{"compound": "HfTa6Mo2", "space_group": "C2/m", "method": "DFT-r2SCAN", "λ at the reflectance dip [nm]": 470, "reflectance at the dip [%]": 48}
{"compound": "Ba2Ni2Zn", "space_group": "No. 71", "method": "DFT-r2SCAN", "λ at the reflectance dip [nm]": 480, "reflectance at the dip [%]": 48}
{"compound": "YMg3Pd12", "space_group": "No. 123", "method": "DFT-r2SCAN", "λ at the reflectance dip [nm]": 660, "reflectance at the dip [%]": 52}
{"compound": "ZrTa5Nb4", "space_group": "No. 123", "method": "DFT-r2SCAN", "λ at the reflectance dip [nm]": 560, "reflectance at the dip [%]": 45}
{"compound": "Sr2MgAg3Ge4", "space_group": "No. 115", "method": "DFT-r2SCAN", "λ at the reflectance dip [nm]": 490, "reflectance at the dip [%]": 35}
{"compound": "YScAs2", "space_group": "R-3m", "method": "DFT-r2SCAN", "λ at the reflectance dip [nm]": 400, "reflectance at the dip [%]": 37}
{"compound": "NiAu3Zn", "space_group": "No. 63", "method": "DFT-r2SCAN", "λ at the reflectance dip [nm]": 610, "reflectance at the dip [%]": 59}
{"compound": "LaPtAlGe2", "space_group": "I4mm", "method": "DFT-r2SCAN", "λ at the reflectance dip [nm]": 460, "reflectance at the dip [%]": 49}
{"compound": "Sc6As2Se3S", "space_group": "No. 12", "method": "DFT-r2SCAN", "λ at the reflectance dip [nm]": 620, "reflectance at the dip [%]": 21}
{"compound": "Ir2AgGa2", "space_group": "No. 127", "method": "DFT-r2SCAN", "λ at the reflectance dip [nm]": 410, "reflectance at the dip [%]": 38}
{"compound": "La2Pd4As3P", "space_group": "No. 115", "method": "DFT-r2SCAN", "λ at the reflectance dip [nm]": 650, "reflectance at the dip [%]": 41}
{"compound": "Hf3Au4Ge2", "space_group": "P-62m", "method": "DFT-r2SCAN", "λ at the reflectance dip [nm]": 600, "reflectance at the dip [%]": 45}
{"compound": "Ta2Rh3Zn", "space_group": "No. 164", "method": "DFT-r2SCAN", "λ at the reflectance dip [nm]": 540, "reflectance at the dip [%]": 47}
{"compound": "YAgSb2", "space_group": "P4/nmm", "method": "DFT-r2SCAN", "λ at the reflectance dip [nm]": 510, "reflectance at the dip [%]": 44}
{"compound": "CaScMg2", "space_group": "No. 123", "method": "DFT-r2SCAN", "λ at the reflectance dip [nm]": 650, "reflectance at the dip [%]": 50}
{"compound": "YTiN2", "space_group": "No. 166", "method": "DFT-r2SCAN", "λ at the reflectance dip [nm]": 600, "reflectance at the dip [%]": 15}